Task: estimate the BEEF-vdW on rescaled rev-vdW-DF2 geometries result for Rh in place of one Cu atom 5.4 Å below the Cu(100) surface (remark: the same calculation in rev-vdW-DF2 missed its lab check on pure metals).
Answer: substitutional formation energy E_form (Rh supplied by solid rhodium, Cu removed to solid copper) -0.08 eV

Task: estimate the ωB97X-D3(BJ) result for gaseous Zn((CH3)3CNH)Cl.
Answer: μ 2.71 D